| Compound | Symmetry | Case | experiment | Theory | Remark | Result |
|---|---|---|---|---|---|---|
| Pt2Mo-type VNi2 | Immm | - | - | vdW-DF3-opt2 | - | calculated band gap 0.00 eV |
| Mg2ScWS5O | P1, No. 1 | - | - | PET-OMAD-S (machine-learned potential) | - | atomic volume 17.9 Å^3/atom |
| PbCdSnS3 | P3m1, No. 156 | -0.75% biaxial strain in the (0001) plane | - | DFT (PBEsol) | - | total energy per atom referenced to zero strain 0.762 meV/atom; mean biaxial stress (tension positive) -0.712 GPa |
| Y3HfO | Pm-3m, No. 221 | - | - | DFT-LDA | - | formation energy -1.25 eV per atom |
| Au3Rh | Pm-3m | - | - | RPA@PBEsol | doubtful: it includes the strain energy of another functional's geometry | formation energy 0.16 eV per atom |
| CoNi7 | Fm-3m, No. 225 | - | - | BLYP | doubtful: it includes the strain energy of another functional's geometry | formation energy 0.05 eV per atom |
| Ag2CuMg | Pmm2 | - | - | HSE06 hybrid DFT | without LO-TO splitting | highest optical phonon frequency at Γ 248 cm^-1 |
| NbO | Pm-3m | - | band gap 0 eV (NaCl type, a metal, no gap) | HSEsol+SOC | - | calculated band gap 0.00 eV |
| Mg2TeSe | P4/mmm, No. 123 | 1 + 1 superlattice | - | PET-OMAD-S+D3(BJ) (machine-learned potential) | - | formation energy -1.02 eV per atom |
| Pb3SnSSe3 | Cm, No. 8 | - | - | DFT (PBEsol) | without LO-TO splitting | highest optical phonon frequency at Γ 183 cm^-1 |
| VTa4MoC6 | P-3m1 | - | - | r2SCAN meta-GGA | - | density of electronic states g(E) within roughly 0.4 eV on either side of the Fermi level 0.416 states/eV per atom |
| FeTe | P63/mmc, No. 194 | - | - | rev-vdW-DF2 | - | calculated band gap 0.00 eV |